Simulation summary

Task: estimate the r²SCAN result for HfSi5CGe5 (space group P3m1, no. 156).
Answer: electronic DOS in a window of about ±0.4 eV centered on the Fermi energy 0.241 states/eV per atom

Task: estimate the r²SCAN result for Ba2CuNi3P8 (space group P-4m2).
Answer: electronic DOS in a window of about ±0.4 eV centered on the Fermi energy 0.310 states/eV per atom

Q: What does LAK give for Sn7Pb7Si2 (space group P3m1)?
A: The electronic DOS in a window of about ±0.4 eV centered on the Fermi energy is 0.178 states/eV per atom.

Q: What does WC give for the La-Co-Sn compound LaCoSn4 (space group Cmcm, no. 63) (on the lattice of LaCoIn4)?
A: The electronic DOS in a window of about ±0.4 eV centered on the Fermi energy is 0.594 states/eV per atom.

Task: estimate the AM05 result for neodymium rhodium germanide (NdRh6Ge4) (space group P-6m2, no. 187).
Answer: electronic DOS in a window of about ±0.4 eV centered on the Fermi energy 0.416 states/eV per atom

Task: estimate the GGA-PBEsol result for orthorhombic LaTiO3 (+2.25% shear strain between [010] and [001]).
Answer: electronic DOS in a window of about ±0.4 eV centered on the Fermi energy 0.456 states/eV per atom, elastic strain energy 1.355 meV per atom and shear component of the stress tensor 1.617 GPa

Task: estimate the rev-vdW-DF2 result for niobium platinum sulfide (Nb3PtS8) (space group P-3m1, no. 164).
Answer: electronic DOS in a window of about ±0.4 eV centered on the Fermi energy 0.437 states/eV per atom

Task: estimate the OFR2 result for Nb3Mn5Co3Al (space group P3m1).
Answer: electronic DOS in a window of about ±0.4 eV centered on the Fermi energy 1.202 states/eV per atom

Task: estimate the rVV10 result for NbPt3S3Se5 (space group P3m1, no. 156).
Answer: electronic DOS in a window of about ±0.4 eV centered on the Fermi energy 0.353 states/eV per atom, Voigt–Reuss–Hill shear modulus 27.99 GPa, aggregate Young's modulus Y (VRH) 70.18 GPa, elastic stiffness coefficient c11 146.8 GPa, elastic stiffness coefficient c12 45.28 GPa and elastic stiffness coefficient c13 27.61 GPa

Task: estimate the GGA-PBEsol result for InGaAl4P2As4 (space group C2/m, no. 12).
Answer: electronic DOS in a window of about ±0.4 eV centered on the Fermi energy 0.380 states/eV per atom

Q: What does r²SCAN give for MnFe11Pt4Pd2Ni2 (space group I4mm, no. 107)?
A: The electronic DOS in a window of about ±0.4 eV centered on the Fermi energy is 0.632 states/eV per atom, the spin polarisation of the electronic states near the Fermi level is -56.70 % and the largest single-site spin moment (m_max) is 3.689 μ_B.

Q: What does PBEsol+D3(BJ) give for ordered GaP0.5As0.5 (space group P-3m1, no. 164)?
A: The electronic DOS in a window of about ±0.4 eV centered on the Fermi energy is 0.384 states/eV per atom.